Simulation summary

DFT-HSE06 run on an O vacancy near the interface of monoclinic HfO2(001) on amorphous SiO2, 0.2 Å into the monoclinic HfO2 from interface 1, at a site bonded to 2 Hf + 1 Si (remark: one site in one model; a metastable level; this method missed its lab check; includes rebonding) finished: vertical level above valence band of monoclinic HfO2 (charge +1 to 0) = 4.50 eV, relaxation energy after the vertical transition (charge +1 to 0) = 1.84 eV, vertical level above valence band of monoclinic HfO2 (charge 0 to +1) = 0.95 eV, relaxation energy after the vertical transition (charge 0 to +1) = 1.71 eV, mass-weighted displacement ΔQ between the charge states (+1/0) = 6.8 amu^½ Å